Task: estimate the PBEsol result for TiAl2 in Cmcm.
Answer: lattice constant a 3.938 Å, unit cell dimension b 12.84 Å, cell parameter along the c axis 3.757 Å, theoretical density 3.561 g cm⁻³, mean distance to the closest neighbouring atom 2.722 Å and smallest interatomic separation 2.721 Å
In experiments on TiAl2 (I41/amd), the density is 3.512 g/cm³ (X-ray density).

Q: What does revPBE give for the (0001) surface of alpha-quartz SiO2 in P3221 (9.1 Å film)?
A: The calculated bandgap energy is 3.89 eV.
As measured, bulk SiO2 (quartz, P3121) has a band gap of 9.0 eV (approximate).

Q: What does PBEsol give for a lead-for-aluminum substitution (PbAl) (next to 5 Al and 6 Cu) in AlCu in P-1 (1 of 15 replaced)?
A: The DOS near EF (about ±0.4 eV) is 0.232 states/eV per atom.

Q: What does PBE give for a neutral Ga vacancy in Au4Al5Ga3 in P-43m (24-atom cell)?
A: The mean outward displacement of first-shell atoms from the defect site is 0.011 Å and the displacement d_max of the most displaced host atom is 0.053 Å.